| Compound | Space group | Case | Functional | Result |
|---|---|---|---|---|
| tetragonal Ni7Al | #139 | - | DFT-HSE06 | density of states within about 0.2 eV of the Fermi energy 0.245 states/eV per atom; near-E_F spin polarization -8.30 %; maximum local spin moment 1.006 μ_B |
| tetragonal IrRh2Zn(100) | #119 | film 5.7 angstroms in thickness | DFT-PBEsol | density of states within about 0.2 eV of the Fermi energy 1.166 states/eV per atom |
| tetragonal RhPt4(110) | #87 | film 13.1 angstroms in thickness | DFT (LDA) | density of states within about 0.2 eV of the Fermi energy 1.852 states/eV per atom |
| tetragonal Zr4In2N(001) | #141 | film 13.8 angstroms in thickness | DFT-PBEsol | density of states within about 0.2 eV of the Fermi energy 0.676 states/eV per atom |
| tetragonal Mg2La3In(101) | #123 | film 14.8 angstroms in thickness | optB86b-vdW | density of states within about 0.2 eV of the Fermi energy 1.196 states/eV per atom |
| Ta4CN | C2/m | (010) surface, 7.7 Å film | DFT-PBEsol | density of states within about 0.2 eV of the Fermi energy 0.686 states/eV per atom |
| orthorhombic Ti2Ni2GeSi(010) | #26 | film 7.0 angstroms in thickness | HISS | density of states within about 0.2 eV of the Fermi energy 0.585 states/eV per atom |
| triclinic Au3Ge2 | #2 | - | DFT-r2SCAN | density of states within about 0.2 eV of the Fermi energy 0.310 states/eV per atom |